DFT results

Formula & Space group & Method & Remark & ΔE_mix vs. F-43m LiMgAs and F-43m LiZnAs [meV atom⁻¹] \\
\hline
ordered LiMg0.25Zn0.75As & P-43m & PBEsol+D3(BJ) & doubtful: it includes the strain energy of another functional's geometry & 14.74 \\
ordered LiMg0.5Zn0.5As & P-4m2 & RPA@r2SCAN & - & 15.10 \\